Relaxed structures from a DFT study of interstitial H near the interface of orthorhombic HfO2(100) on amorphous SiO2

They can include metastable forms and reference structures, such as a clean host or a free molecule. Learned potentials proposed many of the starting structures, and made any amorphous part.

A periodic cell (HHf50O174Si37, charge -1), relaxed in r2SCAN:
262
Lattice="11.2608 0 0 0.0512 11.2991 0 0 0 25.829" pbc="T T T"
O 2.903 5.981 0.133
O 5.007 7.566 0.149
O 6.634 1.1 0.177
O 9.209 1.883 0.34
O 7.279 8.855 0.284
O 4.889 4.17 0.409
O 0.353 6.74 0.356
O 2.594 10.929 0.645
Hf 2.419 1.562 0.858
Hf 9.072 4.108 0.967
Hf 1.134 4.886 0.954
Hf 3.503 9.27 0.956
Hf 11.255 8.642 1.098
Hf 4.638 5.885 1.298
Hf 6.777 10.697 1.271
Hf 5.843 2.816 1.389
Hf 8.226 7.378 1.399
Hf 10.414 0.627 1.5
O 8.717 10.728 1.817
O 4.199 1.665 1.859
O 10.852 3.671 1.85
O 6.581 6.188 1.882
O 1.833 8.415 1.865
O 7.658 3.34 2.44
O 5.301 10.083 2.415
O 0.921 1.093 2.479
O 1.983 3.405 2.49
O 9.924 7.927 2.508
O 3.183 5.577 2.627
O 8.877 5.597 2.585
O 4.168 7.876 2.609
O 11.003 10.189 2.647
O 6.465 1.029 2.744
O 5.274 4.045 3.045
O 0.726 6.1 2.985
O 7.481 8.608 3.009
O 9.748 1.634 3.163
O 3.026 10.699 3.24
Hf 4.585 0.543 3.638
Hf 0.274 2.857 3.62
Hf 7.037 5.118 3.648
Hf 2.41 7.32 3.569
Hf 9.227 9.667 3.693
Hf 5.61 8.581 3.946
Hf 7.903 1.818 4.028
Hf 3.381 4.071 3.993
Hf 10.281 6.293 4.003
Hf 1.242 10.848 4.004
O 3.484 1.987 4.521
O 10.291 4.233 4.533
O 5.79 6.513 4.479
O 1.219 8.74 4.5
O 8.055 11.053 4.55
O 0.496 1.307 5.048
O 9.524 8.079 5.033
O 7.255 3.57 5.063
O 2.728 5.824 5.101
O 5.048 10.333 5.054
O 1.656 3.554 5.244
O 8.418 5.819 5.207
O 3.911 8.073 5.229
O 6.139 1.307 5.329
O 10.648 10.351 5.251
O 4.638 4.263 5.737
O 6.907 8.795 5.697
O 9.103 2.029 5.789
O 0.144 6.511 5.757
O 2.393 11.048 5.812
Hf 4.544 6.335 6.246
Hf 0.067 8.606 6.247
Hf 2.287 1.81 6.289
Hf 9.065 4.085 6.278
Hf 6.817 10.86 6.277
Hf 10.316 0.642 6.601
Hf 1.351 5.128 6.646
Hf 8.076 7.408 6.572
Hf 3.629 9.652 6.603
Hf 5.818 2.889 6.654
O 6.386 6.209 7.11
O 1.906 8.505 7.127
O 4.103 1.74 7.214
O 10.887 3.96 7.178
O 8.633 10.794 7.177
O 0.812 1.151 7.615
O 9.852 7.942 7.629
O 7.598 3.437 7.714
O 3.139 5.648 7.682
O 5.389 10.21 7.666
O 8.743 5.671 7.822
O 4.263 7.95 7.842
O 10.999 10.177 7.8
O 1.979 3.384 7.932
O 6.495 1.159 7.963
O 7.493 8.527 8.345
O 9.728 1.74 8.444
O 5.231 3.947 8.437
O 0.761 6.237 8.362
O 3.069 10.769 8.403
Hf 0.175 2.882 8.936
Hf 6.916 5.21 8.887
Hf 2.496 7.406 8.854
Hf 9.186 9.709 8.856
Hf 4.719 0.642 8.95
Hf 1.21 10.801 9.129
Hf 10.162 6.41 9.161
Hf 7.889 1.928 9.328
Hf 3.408 4.034 9.333
Hf 5.672 8.68 9.278
O 1.208 8.738 9.644
O 5.665 6.579 9.683
O 10.262 4.338 9.821
O 3.506 1.957 9.986
O 8.221 11.216 9.953
O 0.614 1.227 10.113
O 2.716 5.822 10.246
O 9.559 8.146 10.22
O 10.659 10.349 10.331
O 5.121 10.433 10.264
O 7.261 3.711 10.397
O 8.368 5.964 10.377
O 3.862 8.172 10.521
O 6.146 1.456 10.608
O 1.584 3.539 10.617
O 11.255 6.551 11.01
O 6.962 8.919 10.965
O 4.621 4.291 11.054
O 2.241 10.82 11.114
O 9.096 2.206 11.154
Hf 4.444 6.385 11.425
Hf 0.135 8.646 11.409
Hf 2.162 1.559 11.497
Hf 9.002 4.269 11.47
Hf 9.951 0.42 11.65
Hf 6.717 10.93 11.647
Hf 1.226 5.267 11.831
Hf 8.21 7.542 11.821
Hf 5.889 3.043 12.083
O 6.364 6.33 12.147
O 1.822 8.217 12.286
Hf 3.352 9.484 12.259
O 10.809 3.992 12.496
O 0.278 1.482 12.609
O 8.45 11.035 12.573
O 3.007 5.791 12.816
O 3.474 1.007 12.935
O 9.878 8.163 12.862
O 10.985 10.296 12.9
O 8.766 5.791 12.964
O 6.09 1.262 13.113
O 5.177 10.347 13.059
O 1.893 3.275 13.248
O 7.456 3.783 13.204
O 4.61 7.715 13.153
Si 0.276 2.879 13.395
O 7.285 8.237 13.543
O 4.544 3.417 13.58
Si 6.091 7.198 13.558
Si 4.788 0.504 13.752
O 0.797 5.844 13.767
Si 10.332 9.267 13.982
Si 7.807 5.13 14.117
O 2.737 9.856 14.146
Si 2.28 6.112 14.302
Si 3.162 3.503 14.363
O 6.476 5.979 14.609
O 0.334 8.713 14.812
O 10.98 2.697 14.854
Si 1.913 8.915 15.144
O 9.201 9.61 15.089
O 2.885 4.875 15.165
O 2.562 7.426 15.172
O 4.753 0.658 15.384
O 8.707 4.948 15.446
O 2.85 2.339 15.453
O 0.396 0.289 15.912
Si 11.051 1.758 16.165
Si 4.09 1.813 16.34
O 9.499 7.338 16.393
O 5.057 3.126 16.516
O 9.514 1.537 16.616
Si 9.21 8.931 16.573
Si 9.416 5.75 16.67
O 1.838 9.522 16.669
O 10.823 5.016 17.009
Si 0.59 10.457 17.094
O 0.596 2.625 17.267
O 7.503 3.049 17.307
O 7.785 9.146 17.366
O 10.449 9.65 17.359
Si 6.036 3.544 17.731
O 3.65 1.388 17.848
Si 8.712 2.164 17.865
Si 11.107 3.813 18.073
O 6.089 5.121 18.13
O 8.634 5.534 18.051
O 0.844 0.019 18.432
O 8.089 0.964 18.734
O 9.758 3.108 18.678
Si 7.105 8.89 18.841
O 5.564 2.695 19.024
Si 7.347 5.781 18.955
O 5.497 9.038 19.143
O 7.337 7.354 19.223
Si 4.237 1.818 19.317
O 0.757 4.326 19.276
O 1.351 6.895 19.66
O 7.857 9.89 19.864
Si 0.407 10.946 19.925
Si 8.483 0.045 19.998
O 0.661 9.374 20.038
O 4.651 0.479 20.093
O 10.113 11.223 20.103
Si 1.226 5.424 20.332
O 3.314 2.644 20.382
O 7.508 5.056 20.379
O 3.16 8.696 20.452
Si 1.615 8.216 20.568
Si 4.772 8.756 20.591
O 2.688 5.092 20.901
O 1.124 0.515 21.026
O 5.13 4.332 21.17
O 7.998 0.783 21.325
O 5.295 7.401 21.308
Si 3.616 3.892 21.413
O 0.218 5.494 21.602
Si 4.709 0.138 21.681
Si 6.633 4.596 21.654
O 5.207 9.896 21.665
O 1.082 7.91 22.071
O 7.305 3.237 22.18
O 3.297 0.272 22.39
Si 7.231 1.655 22.41
Si 1.747 0.622 22.509
O 5.707 1.136 22.46
O 6.558 5.726 22.812
Si 0.482 6.573 22.796
Si 5.531 6.985 22.865
O 3.428 3.658 23.005
O 1.47 2.099 23.118
O 4.126 6.651 23.571
O 1.144 10.868 23.557
O 10.393 6.705 23.659
O 6.247 8.182 23.712
O 7.992 1.403 23.808
O 1.657 6.145 23.799
H 10.097 0.485 23.914
Si 2.572 2.83 24.119
Si 2.866 6.889 24.602
Si 0.03 0.093 24.654
O 3.395 1.711 24.916
O 2.68 8.423 25.073
Si 5.928 8.642 25.216
Si 7.844 1.929 25.299
Si 10.184 6.392 25.261
O 1.886 3.546 25.438
O 10.652 4.743 25.506
O 7.399 3.442 25.628
O 5.233 10.059 25.577
O 0.478 1.25 25.723
O 8.622 5.872 25.809
O 9.665 7.953 25.79
O 10.917 10.302 25.802

A periodic cell (HHf50O174Si37, charge -1), relaxed in r2SCAN:
262
Lattice="11.2608 0 0 0.0512 11.2991 0 0 0 25.829" pbc="T T T"
O 11.176 10.105 0.024
O 3.006 5.894 0.129
O 6.727 0.967 0.179
O 5.042 7.554 0.232
O 7.304 8.841 0.242
O 9.291 1.865 0.29
O 7.929 5.727 0.286
O 4.959 4.144 0.425
O 0.685 6.83 0.361
O 2.471 10.903 0.373
Hf 8.938 4.173 0.914
Hf 1.041 5.036 0.906
Hf 2.358 1.848 0.951
Hf 11.235 8.416 1.145
Hf 3.544 9.268 1.077
Hf 5.878 2.73 1.333
Hf 6.802 10.588 1.321
Hf 10.413 0.573 1.433
Hf 4.647 5.827 1.354
Hf 8.109 7.309 1.44
O 4.184 1.607 1.788
O 10.815 3.835 1.804
O 8.766 10.724 1.762
O 1.819 8.552 1.958
O 6.396 6.449 2.238
O 0.909 1.113 2.437
O 7.604 3.33 2.42
O 1.987 3.396 2.423
O 5.225 10.047 2.391
O 9.825 7.901 2.537
O 3.143 5.584 2.658
O 8.778 5.59 2.673
O 4.096 7.881 2.655
O 10.981 10.19 2.69
O 6.442 0.99 2.75
O 5.239 4.05 3.018
O 0.672 6.184 2.983
O 7.427 8.813 2.961
O 9.744 1.666 3.085
O 2.978 10.743 3.067
Hf 4.561 0.517 3.612
Hf 0.211 2.879 3.553
Hf 2.366 7.33 3.611
Hf 6.98 5.104 3.706
Hf 9.233 9.674 3.69
Hf 5.61 8.511 3.938
Hf 7.9 1.811 4.014
Hf 3.376 4.082 4.016
Hf 10.218 6.29 4.025
Hf 1.222 10.846 3.973
O 3.472 1.991 4.475
O 10.266 4.225 4.535
O 1.223 8.765 4.547
O 5.772 6.501 4.631
O 8.087 11.085 4.552
O 0.477 1.308 5.002
O 9.496 8.078 5.043
O 5.036 10.3 5.002
O 7.233 3.54 5.081
O 2.704 5.824 5.135
O 1.626 3.557 5.208
O 6.121 1.289 5.323
O 8.391 5.802 5.259
O 3.886 8.064 5.257
O 10.646 10.345 5.272
O 4.615 4.25 5.742
O 6.908 8.792 5.684
O 2.428 11.06 5.742
O 9.103 2.029 5.767
O 0.122 6.508 5.761
Hf 2.261 1.811 6.25
Hf 9.046 4.071 6.298
Hf 4.517 6.339 6.297
Hf 0.046 8.602 6.265
Hf 6.805 10.845 6.255
Hf 10.298 0.634 6.589
Hf 8.049 7.402 6.599
Hf 3.611 9.648 6.593
Hf 5.799 2.867 6.658
Hf 1.327 5.12 6.652
O 1.885 8.518 7.147
O 4.075 1.73 7.193
O 10.87 3.955 7.18
O 6.366 6.219 7.167
O 8.612 10.794 7.179
O 0.801 1.136 7.585
O 9.827 7.935 7.643
O 5.369 10.204 7.64
O 7.58 3.425 7.723
O 3.109 5.631 7.715
O 8.726 5.658 7.849
O 10.974 10.172 7.812
O 1.959 3.373 7.92
O 4.237 7.945 7.859
O 6.473 1.154 7.963
O 9.713 1.737 8.438
O 5.213 3.935 8.44
O 0.738 6.239 8.365
O 7.472 8.537 8.352
O 3.047 10.766 8.387
Hf 4.696 0.637 8.935
Hf 0.16 2.873 8.933
Hf 6.899 5.198 8.908
Hf 2.472 7.402 8.871
Hf 9.169 9.709 8.863
Hf 1.195 10.793 9.127
Hf 10.143 6.406 9.176
Hf 7.873 1.92 9.331
Hf 3.386 4.031 9.335
Hf 5.655 8.672 9.284
O 5.652 6.576 9.703
O 1.188 8.736 9.654
O 10.256 4.33 9.831
O 3.49 1.949 9.976
O 8.202 11.211 9.953
O 0.607 1.222 10.103
O 9.541 8.146 10.232
O 5.11 10.43 10.248
O 2.697 5.819 10.262
O 10.643 10.348 10.341
O 7.253 3.699 10.41
O 8.356 5.956 10.396
O 3.846 8.167 10.531
O 6.129 1.452 10.607
O 1.57 3.533 10.614
O 11.239 6.546 11.022
O 6.941 8.909 10.975
O 4.609 4.283 11.055
O 2.231 10.815 11.109
O 9.088 2.196 11.156
Hf 4.434 6.377 11.436
Hf 0.119 8.643 11.419
Hf 2.153 1.554 11.492
Hf 8.995 4.259 11.482
Hf 6.705 10.925 11.64
Hf 9.94 0.414 11.662
Hf 1.214 5.259 11.839
Hf 8.198 7.538 11.837
Hf 5.881 3.037 12.085
O 6.355 6.317 12.161
O 1.808 8.213 12.29
Hf 3.34 9.478 12.254
O 10.8 3.979 12.515
O 0.271 1.476 12.613
O 8.437 11.02 12.573
O 2.996 5.779 12.823
O 3.47 1.003 12.927
O 9.872 8.158 12.879
O 10.98 10.293 12.91
O 8.759 5.785 12.973
O 5.167 10.34 13.047
O 6.085 1.254 13.11
O 1.896 3.267 13.24
O 7.452 3.775 13.211
O 4.601 7.705 13.16
Si 0.281 2.869 13.406
O 4.542 3.411 13.584
Si 6.08 7.187 13.571
O 7.274 8.227 13.557
Si 4.782 0.495 13.745
O 0.788 5.835 13.776
Si 10.34 9.259 13.995
Si 7.801 5.122 14.126
O 2.743 9.85 14.144
Si 2.274 6.097 14.309
Si 3.158 3.49 14.365
O 6.468 5.968 14.621
O 0.349 8.709 14.817
O 11.039 2.692 14.885
Si 1.929 8.903 15.143
O 9.224 9.605 15.116
O 2.875 4.858 15.171
O 2.571 7.412 15.17
O 4.751 0.646 15.376
O 2.845 2.323 15.451
O 8.706 4.944 15.452
O 0.441 0.291 15.966
Si 11.082 1.756 16.198
Si 4.093 1.801 16.334
O 9.562 7.323 16.387
O 5.053 3.121 16.494
O 9.531 1.544 16.605
Si 9.272 8.912 16.591
Si 9.43 5.74 16.671
O 1.881 9.501 16.67
O 10.822 4.981 17.013
Si 0.652 10.443 17.125
O 0.602 2.609 17.331
O 7.495 3.046 17.289
O 7.858 9.103 17.402
O 10.506 9.637 17.377
Si 6.03 3.558 17.705
O 3.667 1.372 17.844
Si 8.699 2.152 17.845
Si 11.088 3.803 18.108
O 6.096 5.139 18.088
O 8.642 5.555 18.053
O 0.998 11.252 18.486
O 8.066 0.928 18.677
O 9.729 3.094 18.687
Si 7.183 8.874 18.876
O 5.541 2.738 19.007
Si 7.345 5.766 18.953
O 5.588 9.105 19.138
Si 4.233 1.838 19.311
O 0.704 4.355 19.319
O 7.339 7.331 19.287
O 1.425 6.924 19.572
O 7.953 9.867 19.895
Si 0.412 10.901 19.95
O 10.089 0.004 20.033
Si 8.505 0.059 19.964
O 4.694 0.536 20.123
O 0.577 9.313 20.082
O 3.201 8.848 20.189
O 3.266 2.646 20.349
O 7.473 4.97 20.343
Si 1.271 5.481 20.298
Si 1.721 8.257 20.453
Si 4.783 8.833 20.538
O 2.747 5.118 20.814
O 1.109 0.396 21.115
O 5.13 4.211 21.24
O 8.009 0.839 21.259
O 5.204 7.458 21.289
Si 3.58 3.879 21.397
O 0.32 5.638 21.603
Si 4.724 0.194 21.711
Si 6.634 4.558 21.661
O 5.155 9.934 21.674
O 1.507 7.935 22.021
O 7.35 3.246 22.262
O 3.321 0.415 22.422
Si 7.293 1.648 22.424
O 5.769 1.127 22.509
Si 1.738 0.609 22.572
O 6.547 5.772 22.72
Si 0.715 6.721 22.762
Si 5.519 7.02 22.83
O 3.284 3.686 22.977
O 1.373 2.078 23.138
O 4.173 6.645 23.605
O 10.678 7.159 23.562
O 6.226 8.205 23.706
O 1.268 10.815 23.656
O 8.109 1.298 23.776
O 1.753 6.126 23.816
H 8.58 6.097 23.878
Si 2.443 2.873 24.108
Si 9.733 6.428 24.697
Si 2.935 6.873 24.659
O 3.305 1.83 24.971
O 2.771 8.407 25.156
Si 5.914 8.625 25.226
Si 1.146 10.984 25.248
Si 7.917 1.805 25.277
O 1.712 3.587 25.42
O 10.361 5.046 25.422
O 7.373 3.289 25.569
O 5.214 10.034 25.621
O 0.573 1.155 25.742
O 9.584 7.645 25.811

A periodic cell (HHf50O174Si37, charge -1), relaxed in r2SCAN:
262
Lattice="11.2608 0 0 0.0512 11.2991 0 0 0 25.829" pbc="T T T"
O 9.666 7.994 0.017
O 2.888 6.045 0.136
O 11.216 10.246 0.069
O 6.72 1.106 0.163
O 4.961 7.673 0.217
O 9.288 1.905 0.281
O 0.363 6.774 0.324
O 7.263 8.863 0.285
O 4.892 4.173 0.439
O 2.495 10.951 0.449
Hf 2.439 1.866 0.938
Hf 9.098 4.122 0.939
Hf 1.119 4.953 0.928
Hf 3.571 9.316 1.084
Hf 11.279 8.588 1.191
Hf 4.628 5.912 1.27
Hf 6.828 10.712 1.258
Hf 10.465 0.62 1.417
Hf 5.896 2.805 1.358
Hf 8.219 7.393 1.408
O 4.25 1.618 1.822
O 10.886 3.691 1.836
O 8.78 10.708 1.753
O 6.568 6.197 1.879
O 1.879 8.435 1.905
O 7.693 3.332 2.417
O 5.345 10.067 2.408
O 0.965 1.1 2.474
O 2.033 3.409 2.455
O 8.88 5.595 2.574
O 4.18 7.887 2.646
O 9.913 7.912 2.559
O 6.496 1.021 2.733
O 3.241 5.577 2.652
O 11.019 10.199 2.683
O 0.743 6.124 2.963
O 7.503 8.626 3.014
O 9.783 1.624 3.116
O 5.316 3.981 3.064
O 3.047 10.676 3.068
Hf 4.619 0.528 3.611
Hf 0.281 2.845 3.605
Hf 7.048 5.103 3.636
Hf 2.436 7.308 3.607
Hf 9.26 9.673 3.705
Hf 7.946 1.818 4.01
Hf 3.436 4.064 4.007
Hf 10.286 6.286 4.008
Hf 5.652 8.566 3.96
Hf 1.279 10.85 3.98
O 3.494 1.965 4.478
O 10.309 4.222 4.519
O 5.813 6.499 4.484
O 1.259 8.748 4.509
O 8.079 11.058 4.534
O 0.517 1.296 5.033
O 9.543 8.083 5.05
O 5.061 10.321 5.029
O 7.287 3.563 5.055
O 2.752 5.809 5.112
O 1.681 3.544 5.221
O 8.444 5.814 5.201
O 3.935 8.057 5.243
O 6.159 1.3 5.31
O 10.684 10.347 5.255
O 4.661 4.249 5.736
O 0.175 6.507 5.74
O 6.927 8.792 5.698
O 2.456 11.045 5.743
O 9.133 2.021 5.768
Hf 2.306 1.802 6.271
Hf 9.081 4.078 6.277
Hf 4.566 6.327 6.263
Hf 0.085 8.604 6.253
Hf 6.836 10.859 6.27
Hf 10.336 0.633 6.6
Hf 1.37 5.114 6.646
Hf 8.099 7.401 6.58
Hf 3.65 9.643 6.603
Hf 5.846 2.872 6.651
O 6.408 6.199 7.109
O 1.924 8.511 7.131
O 4.123 1.728 7.19
O 10.907 3.947 7.163
O 8.649 10.783 7.165
O 0.841 1.131 7.594
O 9.874 7.929 7.631
O 5.407 10.202 7.649
O 7.621 3.424 7.707
O 3.157 5.637 7.683
O 8.76 5.661 7.817
O 4.278 7.939 7.841
O 11.01 10.169 7.803
O 1.997 3.372 7.916
O 6.513 1.15 7.952
O 7.508 8.517 8.34
O 9.747 1.727 8.432
O 5.248 3.93 8.428
O 0.775 6.226 8.352
O 3.08 10.765 8.381
Hf 4.735 0.637 8.942
Hf 0.192 2.871 8.931
Hf 6.931 5.194 8.891
Hf 2.508 7.399 8.86
Hf 9.199 9.7 8.859
Hf 1.228 10.783 9.132
Hf 10.178 6.397 9.164
Hf 7.908 1.915 9.332
Hf 3.423 4.02 9.332
Hf 5.687 8.667 9.278
O 1.21 8.722 9.643
O 5.678 6.565 9.677
O 10.271 4.321 9.809
O 8.232 11.204 9.944
O 3.518 1.942 9.974
O 0.632 1.215 10.096
O 2.725 5.809 10.24
O 9.563 8.134 10.215
O 5.134 10.425 10.243
O 10.669 10.339 10.334
O 7.273 3.696 10.393
O 8.38 5.947 10.375
O 3.871 8.161 10.513
O 6.157 1.444 10.602
O 1.598 3.527 10.601
O 4.631 4.277 11.047
O 11.258 6.534 11.006
O 6.965 8.907 10.96
O 9.107 2.191 11.149
O 2.249 10.803 11.106
Hf 4.447 6.373 11.423
Hf 0.131 8.632 11.417
Hf 2.171 1.546 11.493
Hf 9.011 4.255 11.474
Hf 6.71 10.918 11.648
Hf 9.955 0.402 11.658
Hf 1.237 5.253 11.829
Hf 8.206 7.523 11.82
Hf 5.895 3.031 12.093
O 6.363 6.311 12.142
O 1.824 8.191 12.271
Hf 3.346 9.466 12.275
O 10.825 3.975 12.473
O 0.289 1.467 12.597
O 8.443 11.028 12.567
O 3.014 5.779 12.814
O 3.475 0.985 12.929
O 9.867 8.144 12.851
O 10.965 10.275 12.907
O 8.766 5.771 12.968
O 6.086 1.245 13.11
O 4.61 7.702 13.147
O 5.175 10.332 13.058
O 1.905 3.259 13.235
O 7.464 3.766 13.206
Si 0.286 2.866 13.384
O 7.279 8.22 13.532
O 4.545 3.398 13.575
Si 6.09 7.178 13.557
Si 4.785 0.488 13.76
O 0.802 5.821 13.757
Si 10.3 9.243 13.99
Si 7.812 5.112 14.132
O 2.711 9.832 14.14
Si 2.282 6.093 14.303
Si 3.165 3.478 14.369
O 6.471 5.96 14.603
O 10.977 2.706 14.834
O 0.31 8.673 14.794
Si 1.881 8.895 15.145
O 9.151 9.573 15.076
O 2.889 4.856 15.16
O 2.55 7.413 15.167
O 4.739 0.637 15.386
O 2.84 2.31 15.446
O 8.695 4.937 15.468
O 0.355 0.285 15.854
Si 11.027 1.757 16.146
Si 4.069 1.785 16.36
O 9.438 7.331 16.408
O 5.028 3.101 16.522
O 9.482 1.548 16.563
Si 9.141 8.926 16.584
Si 9.377 5.747 16.713
O 1.788 9.52 16.652
O 10.784 5.019 17.061
Si 0.532 10.462 17.056
O 0.564 2.63 17.249
O 7.467 3.009 17.307
O 10.394 9.656 17.317
O 7.732 9.154 17.399
Si 6.007 3.508 17.748
Si 8.683 2.118 17.843
O 3.629 1.357 17.861
Si 11.064 3.784 18.097
O 6.05 5.085 18.136
O 8.581 5.544 18.085
O 0.756 0.055 18.362
O 8.115 0.875 18.681
O 9.712 3.068 18.668
Si 7.066 8.922 18.901
O 5.541 2.655 19.033
Si 7.278 5.779 18.974
O 7.192 7.354 19.207
Si 4.18 1.825 19.345
O 0.683 4.254 19.34
O 5.486 9.193 19.261
O 1.22 6.828 19.611
O 0.543 9.31 19.834
O 7.933 9.851 19.904
Si 0.416 10.919 19.876
Si 8.511 0.04 20.01
O 4.566 0.542 20.203
O 10.143 11.285 20.163
O 3.249 2.754 20.304
O 3.061 8.613 20.287
O 7.461 5.069 20.407
Si 1.127 5.398 20.362
Si 1.505 8.197 20.442
Si 4.624 8.854 20.627
O 1.397 0.282 20.878
O 2.58 5.127 20.983
O 5.05 4.432 21.107
O 7.908 0.838 21.252
O 5.233 7.518 21.334
Si 3.559 3.932 21.404
O 0.127 5.523 21.638
Si 6.542 4.617 21.658
Si 4.438 0.261 21.817
O 4.755 9.956 21.806
O 0.992 7.962 21.974
O 7.13 3.23 22.212
Si 7.148 1.629 22.403
Si 1.326 0.755 22.504
O 3.098 0.754 22.466
H 11.084 0.798 22.46
O 5.669 1.033 22.57
O 6.469 5.767 22.807
Si 0.426 6.655 22.767
Si 5.478 7.054 22.862
O 3.481 3.687 23.013
O 1.358 2.288 23.215
O 4.09 6.754 23.622
O 10.348 6.79 23.661
O 6.222 8.226 23.735
O 1.41 10.84 23.699
O 8.038 1.412 23.752
O 1.608 6.295 23.8
Si 2.587 2.844 24.09
Si 2.82 6.999 24.624
O 3.406 1.795 25.005
Si 7.914 1.935 25.241
Si 10.166 6.448 25.247
O 2.66 8.513 25.173
Si 5.9 8.702 25.224
Si 1.219 11.071 25.235
O 1.945 3.601 25.498
O 10.657 4.793 25.494
O 7.437 3.439 25.611
O 5.23 10.127 25.615
O 0.636 1.24 25.775
O 8.62 5.902 25.804
